Calculated properties

MnFe3PtPd, (110) film, about 8 Å thick (on the ordered crystal's own axes) | HSE12 (remark: doubtful) | E_vac − E_F: 4.6 eV
In₂GaAl₂Sb₅(100) (I-4m2), 6.7 Å thick film | GGA-PBEsol (remark: doubtful) | E_vac − E_F: 4.7 eV
Mo4Cr (I4/m), (110) surface, 9.7 Å film | r2SCAN+rVV10 | E_vac − E_F: 4.1 eV
Ca₄YIn₅(110) (P4/mmm), 8.0 Å thick film | r2SCAN meta-GGA (remark: doubtful: the cells may differ in a second way, such as a distortion that only some of them made, so their differences needn't come from the stated change) | E_vac − E_F: 3.6 eV
BaAsF(001) (Cmcm), 8.7 Å thick film | HISS+SOC (remark: doubtful: this k-mesh is coarse for a metal) | E_vac − E_F: 3.1 eV
Zr₈NO₂, (10-10)-oriented film, around 12 Å in thickness, indices relative to the ordered structure's axes, outermost O exchanged for S | HSE06 hybrid DFT | E_vac − E_F: 3.2 eV
Ti₂AgCu₃(11-20) (P3m1), 8.1 Å thick film | HSE06 hybrid DFT | E_vac − E_F: 3.7 eV
GdRhSi (Pnma), (110) surface, 7.3 Å film | GGA-PBEsol | E_vac − E_F: 3.6 eV